gas-phase reaction of HfCl4 with (CH3)3CNH2 to form Hf((CH3)3CNH)Cl3 by proton transfer and HCl elimination by ωB97X-D3(BJ) -> d(Hf-Cl) for the reacting bond of reactant 1 2.31 angstrom, Mayer bond order in reactant 1 of the Hf–Cl bond involved in the reaction 1.17, Hirshfeld stockholder charge of the first reactant's hafnium atom 0.66 e, H–N interatomic distance for the bond undergoing reaction in the second reactant 1.02 angstrom, H-N Mayer BO (reacting bond, reactant 2) 0.99